Simulation summary

Within r2SCAN+rVV10, C₈H₅NO₂ in P1̄, No. 2 is found to have an energy above hull of 336 meV/atom, a cohesive energy of 5.36 eV/atom and a density of 1.55 g/cm³. Within r2SCAN+rVV10, AlSr₅I₅ in C2/m, No. 12 is found to have an energy above hull of 16 meV/atom, a cohesive energy of 3.25 eV/atom, a density of 3.90 g/cm³ and a formation energy with spin-orbit coupling of -1.356 eV/atom.